{"compound": "6H-SiC", "space_group": "P63mc, no. 186", "system": "neutral antisite C on the Si sublattice (C(Si)) (site 3 of 3), C-rich environment, 48 atoms per supercell", "method": "revPBE", "remark": "doubtful: it includes the strain energy of another functional's geometry", "defect formation enthalpy ΔH_f [eV]": 2.90}
{"compound": "ordered In0.5Ga0.5Se0.5Te0.5", "space_group": "R3m, no. 160", "method": "r²SCAN+D3(BJ)", "remark": "doubtful: it includes the strain energy of another functional's geometry", "formation energy from the elements [eV atom⁻¹]": -0.47}
{"compound": "BN", "system": "Ge substituting for N (Ge(N)) in a sheet, 1/16 substitution", "method": "PBEsol+D3(BJ)", "net μ_spin per cell [Bohr magnetons]": 1, "largest local magnetic moment (spin contribution) [Bohr magnetons]": 0.191}
{"compound": "K3Cl2Br", "space_group": "P-6m2, no. 187", "system": "neutral K vacancy (V(K)) (next to 6 Cl), supercell size: 24 atoms", "method": "PW91", "remark": "doubtful: the moment doesn't fit the electron count, so bands are partly filled on this k-mesh", "net μ_spin per cell [Bohr magnetons]": 0.826, "largest local magnetic moment (spin contribution) [Bohr magnetons]": 0.090}
{"compound": "L21 Ni2MnIn", "system": "(110) slab, 8.6 Å thick film", "method": "GGA-PBE", "remark": "doubtful: the result may have an error that comes from the set-up or the analysis", "largest local magnetic moment (spin contribution) [Bohr magnetons]": 3.735}
{"compound": "ZrSn3Se8", "space_group": "P-3m1, no. 164", "system": "two-dimensional crystal, 1-layer", "method": "r²SCAN+D3(BJ)", "average nearest-neighbour interatomic distance [Å]": 2.710, "z_max − z_min of the atomic positions [Å]": 3.176, "lattice parameter a [Å]": 7.644}
{"compound": "In5AlN6", "space_group": "P31m", "method": "GGA-PBEsol", "lattice parameter a [Å]": 5.996, "cell length c [Å]": 5.593, "mass density [g/cc]": 6.532, "average nearest-neighbour interatomic distance [Å]": 2.043, "minimum distance between any two atoms [Å]": 1.894}
{"compound": "Ta2NbN3", "space_group": "P-62m", "system": "(10-10) surface, 4.5 Å film", "method": "GGA-PBE", "electronic density of states near the Fermi level (within about 0.2 eV) [states/eV per atom]": 0.966}
{"compound": "Zr3Hg", "space_group": "Pm-3n", "method": "GGA-PBEsol", "electronic density of states near the Fermi level (within about 0.4 eV) [states/eV per atom]": 0.792}
{"compound": "CoNi2Si6", "space_group": "Immm, no. 71", "system": "(100) slab, 3.8 Å thick film", "method": "GGA-PBEsol", "remark": "doubtful", "electronic density of states near the Fermi level (within about 0.2 eV) [states/eV per atom]": 0.290}
{"compound": "Sb2SeTe2", "space_group": "Pm, no. 6", "system": "two-dimensional crystal, 1-layer", "method": "PBE+D3(BJ)", "remark": "doubtful", "ionization potential (IP) [eV]": 5.08}
{"compound": "InGaAl10As12", "space_group": "Amm2", "method": "GFN1-xTB (tight binding)", "VRH shear modulus G [GPa]": 25.33, "VRH-averaged elastic modulus E [GPa]": 67.38, "maximum zone-centre phonon frequency ω_max of the modelled cell [cm⁻¹]": 367.7, "GaAl5As6–InAl5As6 mixing energy (Pmm2 endmembers as reference) [meV per atom]": -4.950, "isotropic Poisson ratio (VRH)": 0.330, "H_V (empirical estimate) [GPa]": 3.824}